single Au atom adsorbed at the B step edge (triangular microfacet) of Zn(0001) by r²SCAN+rVV10 (remark: the adatom is metastable, as it's lower once it enters or rearranges the surface) -> distance to the nearest Zn atom at the step's foot 2.52 Å, Bader partial charge at the base of the step -0.61 e, Hirshfeld local magnetic moment magnitude at the bottom of the step 0.00 Bohr magnetons